β-trisilicon tetranitride, at 1.5 GPa by optB88-vdW (remark: doubtful: it includes the strain energy of another functional's geometry) -> relative enthalpy ΔH vs. the P31c polymorph -4.440 meV/atom